1. third transition state in the aqueous cleavage of the In-O bond of In(OH)2(H2O)-OGa(OH)2(H2O) (a cluster model of an oxide of In, Ga, Zn or Sn, such as IGZO or ITO) by H2O2 (keeping its O-O bond), 3 further explicit waters, etchant at 1 mol/L, a path on which the metal first binds the new group; at this point: In-O breaks: B3LYP-D4/C-PCM In-O distance (bond to the leaving group) 2.853 Å, magnitude of the imaginary frequency 70 cm-1
2. the intermediate in the aqueous cleavage of the In-O bond of In(OH)2(H2O)-OGa(OH)2(H2O) (a cluster model of an oxide of In, Ga, Zn or Sn, such as IGZO or ITO) by H3PO4, 3 further explicit waters, etchant at 1 mol/L, a path on which the metal first binds the new group; at this point: with the bond whole and a new group other than water on the metal: B3LYP-D4/C-PCM In-O distance (bond to the leaving group) 2.203 Å
3. first intermediate along the aqueous pathway in which H2O2, its O-O bond kept, cleaves the In-O bond of InF2(H2O)-OIn(OH)2(H2O) (In2O3 cluster), 3 further explicit waters, etchant at 1 mol/L, a path on which the metal first binds the new group; at this point: with the bond whole and a new group other than water on the metal: B3LYP-D4/C-PCM In-O distance (bond to the leaving group) 2.166 Å